compound	symmetry	system	functional	remark	result
Al1 Au1 Cu1 In1 Te4	I-4	-	PET-OMat-S (machine-learned potential)	-	bulk modulus 45 GPa
Ir5 Ta1	Cmmm	neutral Ir-site vacancy (site 2 of 3), 36-atom cell	DFT-r2SCAN	-	mean outward shift of the defect site's first shell of neighbours -0.009 Å; largest shift of a host atom 0.065 Å
α-Y2NCl3	-	neutral Cl-site vacancy (8-fold site), 24-atom cell, from the pure elements	SCAN+rVV10	doubtful: it includes the strain energy of another functional's geometry	defect formation energy 4.7 eV
Hf2 Se10 Sn2 Ta1	C2/m	neutral Sn self-interstitial, 45-atom cell	mBEEF	doubtful: the cells may differ in a second way, such as a distortion that only some of them made, so their differences needn't come from the stated change	density of states within about 0.4 eV of the Fermi level 0.209 states/eV per atom
Mo1 Sb3 W1	Cm	-	PET-MAD-S 1.6 (machine-learned potential)	-	shear modulus (Hill average) 60.85 GPa; Young's modulus (Hill average) 150.6 GPa; highest zone-centre vibration of the computed cell 262.7 cm⁻¹; energy of mixing from Mo2Sb3 and W2Sb3 in the C2/m structure 2.212 meV/atom; Poisson's ratio (Hill average) 0.237; longitudinal speed of sound in a polycrystal 4.198 km/s
Al2 In1 N6 Sc3	P2/m	neutral antisite Al on the Sc sublattice (site 1 of 2), 24-atom cell	DFT-r2SCAN	-	mean outward shift of the defect site's first shell of neighbours -0.080 Å; largest shift of a host atom 0.118 Å
FeGa2Al6	P-62m	-	DFT-PBEsol	-	net moment 0.0 μB per atom
1T-NbSe2	P-3m1	-	DFT-HSE06	-	density of states within about 0.4 eV of the Fermi level 0.460 states/eV per atom